Computed values

TiMo15 (Pm-3m, no. 221) | MS-PBEl (remark: doubtful) | density of states within about 0.4 eV of the Fermi energy: 0.511 states/eV per atom
CoIn3 (P42/mnm), +1.5% uniaxial strain along [110] | PBEsol (remark: doubtful: the average over energy may be far from the value at the Fermi level itself, and can even change the other way) | density of states within about 0.4 eV of the Fermi energy: 0.437 states/eV per atom
Ga3Al5N7P (P3m1) | r²SCAN+D3(BJ) | density of states within about 0.4 eV of the Fermi energy: 0.056 states/eV per atom
SbTeSe4 (C2/c) | r²SCAN+D3(BJ) | density of states within about 0.4 eV of the Fermi energy: 0.352 states/eV per atom | ΔE vs. P2/m order: 0.440 meV/atom
Sc2GeTe (P3m1, no. 156), P3m1 atomic arrangement with 38% mixed pairs | r2SCAN | density of states within about 0.4 eV of the Fermi energy: 0.356 states/eV per atom | ΔE vs. P63/mmc order: 133.7 meV/atom
TiMoSiC3 (P3m1, no. 156) | PBEsol+SOC | density of states within about 0.4 eV of the Fermi energy: 0.233 states/eV per atom
Ir3Ge7-type molybdenum antimonide | r2SCAN | density of states within about 0.4 eV of the Fermi energy: 0.816 states/eV per atom
Sc3Ag3VS8 (R-3m), on the lattice of Sc3Ag3VSe8 | HISS | density of states within about 0.4 eV of the Fermi energy: 0.304 states/eV per atom | spin polarization ratio near the Fermi energy: 48.77 % | highest spin magnetic moment among all atomic sites: 1.968 μB
La2Co2SiGeP2 (P21/m), spins alternating (010) planes | HSE06 | density of states within about 0.4 eV of the Fermi energy: 0.302 states/eV per atom | highest spin magnetic moment among all atomic sites: 1.765 μB
Ni3PtAu2Cu9 (Cm, no. 8) | PBEsol | density of states within about 0.4 eV of the Fermi energy: 0.709 states/eV per atom | spin polarization ratio near the Fermi energy: -17.93 % | highest spin magnetic moment among all atomic sites: 0.259 μB
FeNi9Cu2 (P4/mmm) | r2SCAN | density of states within about 0.4 eV of the Fermi energy: 0.892 states/eV per atom | spin polarization ratio near the Fermi energy: -64.76 % | highest spin magnetic moment among all atomic sites: 3.122 μB
Pb2Si6C7Ge (R3m, no. 160), using the Sn2Si6C7Ge cell parameters | r2SCAN | density of states within about 0.4 eV of the Fermi energy: 0.090 states/eV per atom
Zr8In4Cd3Ga (I4/mmm, no. 139) | vdW-DF3-opt2 | density of states within about 0.4 eV of the Fermi energy: 0.763 states/eV per atom
Cr4AgHgSe8 (F-43m, no. 216) | TPSS | density of states within about 0.4 eV of the Fermi energy: 0.314 states/eV per atom | spin polarization ratio near the Fermi energy: 59.73 % | highest spin magnetic moment among all atomic sites: 2.993 μB
Nb3Ru5Co4 (Pmmm, no. 47) | optB86b-vdW | density of states within about 0.4 eV of the Fermi energy: 1.097 states/eV per atom
TiSn3S7Te (P3m1, no. 156), uniaxial strain ∥ [11-20]: +2.4% | MS0 (remark: doubtful: the average over energy may be far from the value at the Fermi level itself, and can even change the other way) | density of states within about 0.4 eV of the Fermi energy: 0.273 states/eV per atom
MoSn3S4Se4 (P3m1, no. 156) | rev-vdW-DF2 | density of states within about 0.4 eV of the Fermi energy: 0.378 states/eV per atom
WRuIr2O8 (Cmm2, no. 35) | PBEsol | density of states within about 0.4 eV of the Fermi energy: 0.500 states/eV per atom
FeIr3 (Pm-3m, no. 221), uniaxial strain ∥ [110]: +1.5% | r2SCAN | density of states within about 0.4 eV of the Fermi energy: 0.911 states/eV per atom | highest spin magnetic moment among all atomic sites: 3.116 μB
VSnTeS2Se (Cm, no. 8) | r2SCAN | density of states within about 0.4 eV of the Fermi energy: 0.450 states/eV per atom | spin polarization ratio near the Fermi energy: 41.27 % | highest spin magnetic moment among all atomic sites: 1.452 μB
V2RuIrRh8 (C2/m, no. 12) | HSE06 | density of states within about 0.4 eV of the Fermi energy: 0.613 states/eV per atom
AgAu5Sn4Sb4 (P-1, no. 2), at p = 1 GPa | r2SCAN | density of states within about 0.4 eV of the Fermi energy: 0.384 states/eV per atom
Sn6Ge7C3 (Pm) | PBEsol | density of states within about 0.4 eV of the Fermi energy: 0.275 states/eV per atom
CuPt-ordered In2AsSb (R3m) | r2SCAN | density of states within about 0.4 eV of the Fermi energy: 0.053 states/eV per atom
SrTi2O4 (Cmcm, no. 63) | mBEEF | density of states within about 0.4 eV of the Fermi energy: 0.405 states/eV per atom
TiBi4 (Ibam) | LDA | density of states within about 0.4 eV of the Fermi energy: 0.691 states/eV per atom
Ta2Ir5RuC4 (I4/mmm) | HSE06 | density of states within about 0.4 eV of the Fermi energy: 0.287 states/eV per atom
In2AlP3 (Cmcm, no. 63) | LDA | density of states within about 0.4 eV of the Fermi energy: 0.437 states/eV per atom
ordered PtSe1.8Te0.2 (Cm, no. 8), uniaxial strain ∥ [001]: -2.4% | GAM | density of states within about 0.4 eV of the Fermi energy: 0.293 states/eV per atom
In3Ga5N5As3 (Pmm2, no. 25) | HSE06 | density of states within about 0.4 eV of the Fermi energy: 0.047 states/eV per atom
La4Bi3Te (Pmmm, no. 47) | r2SCAN | density of states within about 0.4 eV of the Fermi energy: 0.349 states/eV per atom | ΔE vs. I4/mmm order: 2.259 meV/atom
Ca2LaAg2Ga7 (R-3m, no. 166), using the Ca2LaAg2Al7 cell parameters | AM05 | density of states within about 0.4 eV of the Fermi energy: 0.385 states/eV per atom